Computed values

## Mg2Te3O8 (C2/c)
Boltzmann equation in r2SCAN results
coherence fraction κC/(κP + κC) at 300 K from r2SCAN BTE calculations: 12.98 %
ratio of κL in the most conductive direction to that in the least conductive at 300 K (Boltzmann transport, r²SCAN): 1.41
minimum principal component of κph(300 K) from the BTE at the r²SCAN level: 2.79 W/m-K
mean relative spectral width of the phonon modes at 300 K from Boltzmann transport theory at the r²SCAN level: 2.33 %
average κL (r2SCAN, 300 K): 3.22 W/m-K